DFT results

- tetragonal intermetallic CrNiRh₂ in P4/mmm: r2SCAN net magnetization 0.17 T, DOS spin polarization at EF 55 %
- orthorhombic calcium silver germanide Ca₃AgGe₃ in Cmcm: r2SCAN main component Vzz of the EFG tensor at Ag 14.2 ×10²¹ V/m², Ag quadrupolar asymmetry parameter ηQ 0.03
- hexagonal BaNdZn₃GaO₇ in P6₃mc: r2SCAN mean net atomic charge of Ba from Bader analysis 1.61 e, mean net atomic charge of Nd from Bader analysis 2.23 e, mean net atomic charge of Zn from Bader analysis 1.26 e, mean net atomic charge of Ga from Bader analysis 1.89 e, mean net atomic charge of O from Bader analysis -1.36 e
- monoclinic calcium mercury iodide CaHgI₄ in P2/m: r2SCAN+rVV10 electron m* at 8° relative to the c axis 0.37 m0, electron effective mass along b 0.59 m0, effective mass of conduction electrons along a direction inclined 8° to the reciprocal lattice vector a* 3.9 m0
- Ge2P2S6 in P21/c: r2SCAN elastic constant C44 21.1 GPa, elastic constant C55 19.0 GPa, elastic constant C66 14.7 GPa, elastic constant C15 -4.7 GPa, elastic constant C25 1.1 GPa, elastic constant C35 4.2 GPa
- orthorhombic CsIOF₄ in Pnma: r2SCAN first-neighbor distance r(I–O) 1.75 angstrom, first-neighbor distance r(I–F) 1.98 angstrom, first-neighbor distance r(Cs–F) 3.15 angstrom
- orthorhombic intermetallic VMo₄Rh₅ in Pmmm: r2SCAN mean atomic volume 14.3 Å3/atom
- hexagonal intermetallic Y₃Mg₃Cu₂Au in P-62m: r2SCAN worst-axis resistivity scaling figure of merit ρ0 × λ 25.1 ×10⁻¹⁶ Ω m²